{"formula": "MgNi2In", "sg": "Fm-3m", "case": "on the lattice of MgAg2In", "xc": "GGA-PBEsol", "net spin moment [μ_B/atom]": 0.00}
{"formula": "MnCoNi6", "sg": "Pmm2", "xc": "r²SCAN", "net spin moment [μ_B/atom]": 1.21}
{"formula": "rhodochrosite (manganese(II) carbonate)", "case": "-1.5% biaxial (10-10) strain at constant perpendicular cell length", "xc": "r²SCAN", "net spin moment [μ_B/atom]": 0.00}
{"formula": "AuCrO2", "sg": "R-3m", "xc": "GGA-PBEsol", "remark": "not the ground state", "net spin moment [μ_B/atom]": 0.75}
{"formula": "MnSeO4F", "sg": "Pnma", "xc": "r²SCAN", "net spin moment [μ_B/atom]": 0.00}
{"formula": "Sr2TiMoO6", "sg": "I4/m", "case": "+2% biaxial (110) strain at constant perpendicular cell length", "xc": "GGA-PBEsol", "net spin moment [μ_B/atom]": 0.00}
{"formula": "TiCrCo4", "sg": "F-43m", "xc": "GGA-PBEsol", "net spin moment [μ_B/atom]": 1.15}
{"formula": "FeGeSi", "sg": "Fmmm", "xc": "GGA-PBEsol", "net spin moment [μ_B/atom]": 0.00}
{"formula": "CrHf4NbN6", "sg": "P-3m1", "case": "uniaxial strain ∥ [0001]: +2.4%", "xc": "r2SCAN+rVV10", "net spin moment [μ_B/atom]": 0.19}
{"formula": "CuNiO2", "sg": "Pmmm", "xc": "DFT-LDA", "net spin moment [μ_B/atom]": 0.00}
{"formula": "YbReMnSb2", "sg": "P3m1", "xc": "RPBE", "net spin moment [μ_B/atom]": 0.50}
{"formula": "potassium hexabromoosmate(IV)", "sg": "Fm-3m", "case": "uniaxial strain ∥ [001]: -2%", "xc": "RPBE", "net spin moment [μ_B/atom]": 0.22}